DFT results

1. α-cristobalite SiO2(101) slab bearing 4.9 single silanols (≡Si-OH) per square nanometer of surface, band of the torsion of OH bonded to Si (mixed with the bend of OH bonded to Hf; the higher in wavenumber of 2 such; one mode per cell) at the reacting site before the step O-Hf(C5H5)(OH)2* + H2O → O-Hf(OH)3* + CpH (earlier: HfCp(NMe2)3 binds at O-H and loses NMe2 as HNMe2, then H2O replaces the grafted group's NMe2 with OH, releasing HNMe2 (twice)), cell area 1.6 nm²: rev-vdW-DF2 (remark: not checked against measurements) infrared intensity (per cell, field normal to the surface) 0.4 km/mol